Computed values

We ran r²SCAN+rVV10 on monoclinic Cl3 La6 Ni1 Ru2 (C2/m) and found that its optical dielectric constant (real part, 633 nm) is 7.8 and its ε2 at 633 nm is 11.
When Mn3Se4 (P-1) is calculated with r2SCAN meta-GGA, the logarithmic volume derivative of the magnetic moment is 0.25 and the bulk modulus −V(∂P/∂V) is 40.5 GPa.
We ran r2SCAN meta-GGA on orthorhombic ordered Ta₀.₇₅Nb₀.₂₅W (Pmmm) and found that its calculated band gap with SOC is 0.00 eV.
We ran r²SCAN+rVV10 on triclinic Ag2 Ba1 Br8 Np1 (P-1) and found that its NN Ag–Br separation is 2.60 Å, its NN Np–Br separation is 2.74 Å and its NN Ba–Br separation is 3.18 Å.
When tetragonal Nb1 Ni5 Zn4 (P4/mmm) is calculated with r2SCAN meta-GGA, the modulus of rigidity (G) is 69.0 GPa, the tensile modulus is 183 GPa, the Poisson ratio (ν) is 0.33, the ρ is 8.92 g/cm^3, the bulk modulus −V(∂P/∂V) is 177 GPa and the AU is 2.4.
When CrFe3 (Cmmm) is calculated with HSE06 hybrid DFT, the calculated VBM–CBM gap is 0.0 eV.
We ran HSE06 hybrid DFT on rhombohedral Cr1 I6 K2 Tl1 (R-3) and found that its calculated VBM–CBM gap is 1.8 eV.
When tetragonal Pt6 Rh1 Sn1 (P4/mmm) is calculated with r2SCAN meta-GGA, the largest spin magnetic moment in an atom-centered sphere is 1.12 μB.
We ran r2SCAN meta-GGA on Na2CrTi2S6 (C2/m) and found that its hole effective mass along the b axis is 0.75 m_0, its hole eff. mass (15° from [101]) is 2.6 m_0 and its hole eff. mass (7° from [10−1]) is 11 m_0.
We ran r²SCAN+U on orthorhombic Fe2 Mg1 O5 (Cmcm) and found that its B/G is 2.06, its longitudinal sound velocity vL is 7.41 km/s, its S-wave velocity VS is 4.02 km/s, its average sound velocity is 4.49 km/s, its θ_Debye is 601 K and its minimum lattice thermal conductivity is 1.7 W/m-K.
We ran r2SCAN meta-GGA on MnAuSn2 (P-3m1) and found that its R(450 nm) is 67 %, its R(550 nm) is 69 %, its R(633 nm) is 70 % and its R(650 nm) is 71 %.
When monoclinic (NH₄)₂CuF₄·2H₂O (C2/c) is calculated with r²SCAN+rVV10, the net magnetization is 0.0 μ_B/atom.